Within DFT-LDA, orthorhombic TiNiSi (Pnma) (remark: doubtful: it includes the strain energy of another functional's geometry) is found to have a formation enthalpy of -0.89 eV/atom.
Ga4Al2N3P3 (P3m1, #156) was studied in DFT (PBE) (remark: doubtful: it includes the strain energy of another functional's geometry), where its formation enthalpy equals -0.43 eV/atom.
Ta2Se8I (I422, #97) was studied in DFT (PBEsol), where its formation enthalpy equals -0.56 eV/atom.
Bi2Sb2Se3STe2 (Pm, #6) was studied in PET-MAD-S 1.6+D3(BJ) (machine-learned potential), where its formation enthalpy equals -0.28 eV/atom.